First-principles data

With hybrid DFT (HSE06), we obtain for hydrogen interstitial near the heterointerface of an amorphous Y2O3 film on amorphous SiO2 (3.8 Å from interface 1 in a-Y2O3, bonded to 1 O for q = +2 and to 3 Y for q = -1) (remark: one site in one model; shallow levels aren't counted; includes a wider rearrangement of the stack; a charge may be bound only by the small cell; its depth differs with its charge) a stable charge with the Fermi level at the VBM of amorphous Y2O3 of 2 e and a stable charge with the Fermi level at the CBM of amorphous Y2O3 of -1 e.